Simulation summary

| formula | method | ΔS_rxn at 298 K and 1 bar [J/(mol K)] | zero-point energy difference (products minus reactants) [kJ/mol] |
|---|---|---|---|
| gas-phase protolysis SiH(N(CH3)2)(OH)2 + H2O → Si(N(CH3)2)(OH)3 + H2 | ωB97X-D3(BJ) | -35.0 | -13.4 |